Computed values

| formula | symmetry | functional | result |
|---|---|---|---|
| KP$_{4}$N$_{7}$ | Pnma, #62 | r²SCAN | mean net atomic charge of K from Bader analysis 0.87 e; mean net atomic charge of P from Bader analysis 3.65 e; mean net atomic charge of N from Bader analysis -2.21 e |
| NaLiTl2Cl8 | I-4 | r²SCAN+rVV10 | mean net atomic charge of Na from Bader analysis 0.89 e; mean net atomic charge of Li from Bader analysis 0.93 e; mean net atomic charge of Tl from Bader analysis 1.37 e; mean net atomic charge of Cl from Bader analysis -0.57 e |
| CuCr2S4 | Fd-3m | r²SCAN | mean net atomic charge of Cu from Bader analysis 0.65 e; mean net atomic charge of Cr from Bader analysis 1.39 e; mean net atomic charge of S from Bader analysis -0.86 e |
| AgTe$_{5}$ | Cmcm, #63 | r²SCAN+rVV10 | mean net atomic charge of Ag from Bader analysis 0.16 e; mean net atomic charge of Te from Bader analysis -0.03 e |